BiAuPd4Mg2 (11-20) (R-3m, #166), 11.3 Å film by PET-OMat-S (machine-learned potential) => surface energy 0.81 J/m²
Ni2Al9 (P21/c), neutral Al vacancy (site 5 of 5), 44-atom cell, Al-rich by LDA (remark: doubtful: it includes the strain energy of another functional's geometry) => formation energy 1.23 eV
V2Mg3O8 (Cmce, #64), substitutional Ge impurity at the vanadium site, 1 in 4 by B3PW91 => calculated widest gap near the Fermi level 3.451 eV, net spin moment of the cell 1 μB, largest spin moment on one atom 0.325 μB [experiment: undoped V2Mg3O8 (Cmce): optical gap = 3.85 eV (fundamental absorption boundary, optical absorption)]
Zn4TiZr (F-43m, #216) by LDA => density of states within about 0.4 eV of the Fermi level 0.879 states/eV per atom, spin polarisation near the Fermi level -10.48 %, largest spin moment on one atom 0.845 μB
CuAgBa2 (R3m, #160) by PET-OMat-S (machine-learned potential) => bulk modulus 10 GPa
Ag2MgSiTe4 (I-42m, #121) by r²SCAN => hole mass (harmonic mean over directions) 0.281 m_e
NiIr2 (010) (Immm, #71), 12.9 Å film by HSE06 (remark: doubtful: it includes the strain energy of another functional's geometry) => surface energy 3.04 J/m²
In2GaN3 (P31m), neutral In vacancy (site 2 of 2), 36-atom cell by LDA (remark: doubtful: the moment doesn't fit the electron count, so bands are partly filled on this k-mesh) => net spin moment of the cell 2.847 μB, largest spin moment on one atom 0.560 μB
RbMgIrCl6 (P312) by HSE06 => calculated band gap 3.84 eV
Al4CoRh3 (P4/mmm, #123) by MACE-MPA-0 (machine-learned potential) => volume 13.1 Å³ per atom
SrMg2InGe (I4mm), (100) surface, 4.5 Å film by r²SCAN => surface energy 0.83 J/m²
ZnCuBa2 (P63/mmc, #194) by GGA-PBEsol => volume 35.3 Å³ per atom
CsBr, film, in (10-10) orientation,, about 13 Å thick, with Rb for the outermost Cs by GGA-PBEsol => ionization potential 5.13 eV
Bi2Rh (010) (P21/c, #14), 10.2 Å film by GGA-PBEsol => surface energy 0.85 J/m²
Sr2AsI (11-20) (R-3m, #166), 18.2 Å film by HSE06 => surface energy 0.63 J/m²
IrHf2Si2, film, in (100) orientation,, about 8 Å thick (on the ordered crystal's own axes) by HSE06 => calculated band gap 0.00 eV
Co7Hf4Ge6 (Im-3m, #229), substitutional Ir impurity at the Co site (6-fold site), 1 in 14 by GGA-PBEsol => substitution energy -0.62 eV
CuY6Se3S2 (010) (C2/m, #12), 17.8 Å film by LDA (remark: doubtful: it includes the strain energy of another functional's geometry) => surface energy 1.21 J/m²
ScY3Sb3Te (Amm2, #38) by PET-OMat-S (machine-learned potential) => bulk modulus 59 GPa
W3TaSe6Te2 (P3m1, #156) by HSE06+D3(BJ) => density of states within about 0.4 eV of the Fermi level 0.200 states/eV per atom
In2Pt (101) (I4/mcm, #140), 6.4 Å film by r²SCAN => mean distance to the nearest neighbour 2.730 Å, distance between the film's outermost nuclei 5.084 Å, shortest distance between two atoms 2.708 Å
PtSi, film, in (101) orientation,, about 8 Å thick by GGA-PBEsol => lattice constant a 8.217 Å, lattice constant b 9.424 Å, mean distance to the nearest neighbour 2.362 Å, height between the outermost atoms 7.159 Å
Mg4SbAsN (Cmcm, #63) by PET-OMAD-S (machine-learned potential) => volume 18.2 Å³ per atom
CoCr8 (I4/mmm, #139) by GGA-PBEsol => lattice constant a 8.420 Å, lattice constant c 2.819 Å
Al3In5N8 (Pm, #6), neutral vacancy on the In sublattice (site 2 of 4), 32-atom cell, from the pure elements by PET-OMat-S (machine-learned potential) => formation energy 5.82 eV
MoN2 (11-20) (P-6m2, #187), 5.8 Å film by LDA => work function 3.66 eV
Al3Cu2Sc (P6/mmm, #191) by AM05 => density of states within about 0.4 eV of the Fermi level 0.319 states/eV per atom
BSe, substitutional Si impurity at the B site in a sheet, 1 in 32 by HSE06 (remark: doubtful: it includes the strain energy of another functional's geometry) => substitution energy 2.52 eV
BeNa2S2 (C2/c, #15), substitutional N impurity at the S site, 1 in 12 by GGA-PBEsol (remark: doubtful: it relaxed to a cell whose proportions differ from the given one's by over 8%) => net spin moment of the cell 1.003 μB, largest spin moment on one atom 0.456 μB
TlBr (Cmcm), sheet, 1 layer by rev-vdW-DF2 => formation energy -0.92 eV per atom
TiMo2Si2C5 (P3m1), neutral C vacancy (site 1 of 5), 40-atom cell by r²SCAN => density of states within about 0.4 eV of the Fermi level 0.474 states/eV per atom
Ga2ZnAgSc4 (R-3m, #166), neutral vacancy on the Ga sublattice, 32-atom cell by LDA => density of states within about 0.4 eV of the Fermi level 0.888 states/eV per atom